Simulation summary

CuGaW2O8 (space group C2/c) was studied in CAM-B3LYP, where its calculated widest gap near the Fermi level equals 4.487 eV and its calculated gap between filled and empty levels equals 4.487 eV. Within PBEsol, Na$_{2}$ScSbSe$_{4}$ (space group P2/m) (remark: doubtful) is found to have a hole mass (harmonic mean over directions) of 0.326 m_e. Au replacing Pd (Au$_{Pd}$) in PdPtNi$_{2}$Ge$_{2}$ (space group P4mm) (1/4 substitution) was studied in PBEsol, where its density of states within about 0.4 eV of the Fermi level equals 0.296 states/eV per atom. As replacing Te (As$_{Te}$) (next to 2 Ti and 1 Zr) in ordered Zr$_{0.5}$Ti$_{0.5}$Se$_{1.5}$Te$_{0.5}$ (space group Pm) (1/4 substitution) was studied in r2SCAN+D3(BJ), where its density of states within about 0.4 eV of the Fermi level equals 0.272 states/eV per atom.